Calculated properties

With ωB97X-D3(BJ), we obtain for the reactant complex of the gas-phase reaction MoH2Cp2 + Si(OCH3)(OSiH3)3 → MoH2(CH3O)Cp + Si(OSiH3)3(cyclo[CHCHCHCHCH]) (singlet; second reactant: a molecular model of a methoxy group; surface modeled: silica) a Mo-C distance (bond that the reaction breaks) of 2.23 Å, a Mo-C Mayer bond order (bond that the reaction breaks) of 2.48, a Si-O distance (bond that the reaction breaks) of 1.63 Å, a Si-O Mayer bond order (bond that the reaction breaks) of 1.20, a Mo-O distance (bond that the reaction forms) of 4.24 Å and a Mo-O Mayer bond order (bond that the reaction forms) of 0.00.